Computed values

compound; case; method; remark; net growth per cycle (GPC) of Sc at 400 °C [atoms/nm²]
thermal ALD of ScSi on Sc/Si-terminated ScSi(010) (axes c < a < b) from ScCp2Cl, then Si2Cl6, then H2; doses: 10 Pa for 2 s then 100 Pa for 10 s then 100 Pa for 10 s, with 5 s purges; a mean-field microkinetic model on rev-vdW-DF2 (worse than guessing on published processes); "this model missed its lab check; the model has no silicide that is richer in Si; the model has no sink for the precursor's carbon, so any that stays limits growth; some by-products' volatility is assumed; saturation is unsure, as dense layers rebuild the surface; no growth of ScSi; that may be false, as this functional puts deposition too far uphill"; 0.00